Br6GaIn2Na (space group R-3, #148) / r2SCAN+SOC / mean electron mass: 0.88 electron masses
ordered Sn0.5Si0.5O2 (space group I-4, #82) / LDA+U / computed band gap: 3.10 eV
Cu3Mo (space group Pmm2, #25) / PBEsol / volume: 12.5 Å³ per atom
In2Mg (space group R32, #155) / PBEsol / energy of formation: -0.06 eV per atom